O3-NaRhO2 [R-3m]
functional: r2SCAN meta-GGA
F_vib(50 K): 66 meV atom⁻¹
F_vib(100 K): 65 meV atom⁻¹
F_vib(200 K): 58 meV atom⁻¹
F_vib(298 K): 43 meV atom⁻¹
F_vib(600 K): -37 meV atom⁻¹
F_vib(1000 K): -200 meV atom⁻¹